Calculated properties

Q: What does RPA on RPBE's orbitals, for r2SCAN+rVV10's lowest face give for rock-salt MgS (Fm-3m)?
A: The surface energy in the random phase approximation is 0.58 J m⁻².